Simulation summary

Compound  Space group  Functional  Remark  ΔE_mix vs. Fm-3m TaC and Fm-3m HfC [meV per atom]
hafnium tantalum carbide HfTa2C3  Immm, #71  r2SCAN  doubtful: it includes the strain energy of another functional's geometry  -33.31